Computed values

At the DFT (PBEsol) level, Au2SiTe4 (space group I-42m) shows a mean atomic volume of 28.7 Å3/atom.